[r2SCAN] wurtzite CdSe (P63mc) with I on 1.39% of the Se sites (2.4×10²⁰ cm⁻³), periodic array of neutral dopants, at the undoped r2SCAN+rVV10 lattice, no spin-orbit coupling (remark: not checked against measurements): EF − EC (rigid-band approximation, undoped host at the same electron concentration) = 0.813 eV, DOS(EF) of the pristine host under equivalent rigid-band electron doping = 6.7e+20 per eV per cm³